First-principles data

r2SCAN on HSE06 geometries predicts that C on N's site next to S on N's site in wurtzite AlN [P63mc] (charge +1, spin 1/2, about Cs symmetry, nucleus: Al with 2 N at 1.84 Å, 1 C at 1.94 Å and 1 S at 2.30 Å, 1.94 Å from the atom with the most spin) (remark: the isotropic part lacks core polarization) has an isotropic component of the aluminum-27 hyperfine interaction of 36.7 MHz and a ²⁷Al dipolar hyperfine coupling b (A_∥ = a_iso + 2b) of 8.82 MHz.
PBEsol on HSE06 geometries gives Ru_i in sapphire (aluminum(III) oxide) (charge -1, spin 1/2, about C1 symmetry, nucleus: Al with 6 O at 1.80 to 1.99 Å, 4.55 Å from the atom with the most spin) (remark: this charge is never the stable one; the isotropic part lacks core polarization) an isotropic component of the aluminum-27 hyperfine interaction of 42.3 MHz and a ²⁷Al dipolar hyperfine coupling b (A_∥ = a_iso + 2b) of 1.90 MHz.